Computed values

formula	case	theory	remark	change in energy once the other metal atoms can change sites [eV]
α-PdCl2, (110) surface	vacancy left by removing a top Pd atom (originally bonded to 4 Cl) and 2 Cl, cell area 1.55 nm²	RPBE//r2SCAN+rVV10	not checked against measurements	-1.37
amorphous GaF3	vacancy left by removing a top Ga atom (originally bonded to 5 F) and 3 F, cell area 1.39 nm²	ωB97M-V//r2SCAN+rVV10	not checked against measurements; one site of one small amorphous model	-0.14
α-AlF3(01-12) at its fivefold site	vacancy left by removing a top Al atom (originally bonded to 5 F) and 3 F, 1.92 nm² cell	RPBE//r2SCAN+rVV10	not checked against measurements	-0.23